Q: What does ωB97M-V//r2SCAN+rVV10 give for triethylaluminium adsorbed on amorphous SiO2 film surface with an areal OH density of 4.1/nm² (1.45 nm² cell) (remark: not checked against measurements; one patch of a glass that a learned potential made; the slab has a lower form)?
A: The molecular adsorption energy (negative if bound) is -1.19 eV.